DFT results

When a Ga atom (neighbours O at 1.84, 1.89, 1.90 and 1.90 Å; nearest metal Ga at 3.18 Å; 4.49 Å from the defect) at an O vacancy (charge +1; the missing O was bonded to 4 Ga; nearest metals Ga at 1.8 Å, Ga at 2.2 Å, Ga at 2.2 Å, Ga at 2.3 Å and Ga at 3.4 Å) in non-crystalline Ga2O3 is calculated with HSE06 on r²SCAN geometries (remark: a learned potential made the glass; this form is never the stable one in HSE06), the integrated s spin density within the atom's PAW sphere is 0.002 electrons, the np↑ − np↓ within the atomic PAW sphere is 0.002 electrons and the l = 2 spin population in the atom's PAW augmentation sphere is 0.001 electrons.
We ran HSE06 on r²SCAN geometries on an O atom (neighbours Ga at 1.88 Å (which has 4 O), In at 2.11 Å (6 O), In at 2.12 Å (6 O); 2.48 Å from the defect) at an O vacancy (charge +1; the missing O was bonded to 1 In, 2 Ga and 1 Zn; nearest metals Ga at 1.8 Å, Ga at 1.9 Å, In at 2.2 Å, Zn at 2.2 Å and In at 3.7 Å) in In-Ga-Zn oxide (amorphous, 2:1:1 metal atomic ratio) (remark: a learned potential made the glass; this form is never the stable one in HSE06) and found that its integrated s spin density within the atom's PAW sphere is 0.008 electrons and its np↑ − np↓ within the atomic PAW sphere is 0.058 electrons.